- an N dangling bond (backed by three Ga) with added F near the interface of SiO2 on the polar faces of GaN, 1.0 Å into the GaN from interface 2, the N face, (000-1), of GaN against SiO2: HSE (remark: one site in one model; the site was built around H, so may be tight; a lower structure may be missing; the passivant doesn't stay bonded at the defect; the defect moves or rebonds away from this site; not checked against measurements) ΔEb (positive if bound) with respect to F_i 4.9 Å deep in the GaN, EF = E_CBM(GaN) 0.90 eV
- V_N–F pair near the Si3N4/GaN heterointerface on the polar faces, 1.4 Å into the GaN from interface 1, the Ga face, (0001), of GaN against Si3N4: HSE (remark: one site in one model; a lower state of another sort isn't counted; not checked against measurements) ΔEb (positive if bound) with respect to F_i 4.9 Å deep in the GaN, EF = E_CBM(GaN) 2.43 eV